DFT results

| Formula | Space group | Theory | ε$_∞$ used in AMSET |
|---|---|---|---|
| Li2InAlSe4 | I-4 | perturbation theory (r2SCAN) | 5.0 |
| CdAlBiTe | R3m, No. 160 | perturbation theory (r2SCAN) | 11.5 |